First-principles data

According to HSE06, SnMnCoF<sub>6</sub> [R3] has a calculated bandgap of 4.7 eV.
At the the study of adsorption in HSE06+D4 (starting from r²SCAN's structures) level, the (010) surface plane of scandium(III) selenide [Fddd] shows a ΔE<sub>ads</sub> of O (HSE06-D4) of 1.02 eV, a ΔE<sub>ads</sub> of S (HSE06-D4) of -0.22 eV and a HSE06-D4 adsorption energy of O relative to that of S of 1.25 eV.
At the r²SCAN+rVV10 level, CdBeS2 [P41212] shows an E<sub>f</sub> of -0.9 eV atom⁻¹.
At the r²SCAN+U+rVV10 level, NiSeO4 [Cmcm] shows a maximum magnetic moment on an individual atom of 1.71 Bohr magnetons, a μ<sub>0M</sub> of 0.00 T and a magnetic energy difference ΔE = E<sub>other</sub> − E<sub>FM</sub> (lowest-energy other order) of -13 meV per magnetic atom.
According to r²SCAN, LaPd5Si [P4/mmm] has an E<sub>f</sub> of -0.8 eV atom⁻¹.
At the r²SCAN level, a neutral missing oxygen atom (v<sub>O</sub>) in Ta<sub>4</sub>Ag<sub>3</sub>LiO<sub>12</sub> [Pm] shows a total magnetic moment difference (cell with one vacancy minus perfect cell) of 0.00 Bohr magnetons.
According to r²SCAN, Zr<sub>3</sub>C [R-3m] has a shear elastic modulus of 46 GPa and a Young's modulus (Y) of 123 GPa.
At the r²SCAN level, W<sub>7</sub>Ge<sub>2</sub> [I4/mmm] shows a density ρ of 16.96 g/cm3, a cohesive energy E<sub>c</sub> of 7.01 eV atom⁻¹ and a total density of states (TDOS) at E<sub>F</sub> of 0.336 per eV per atom.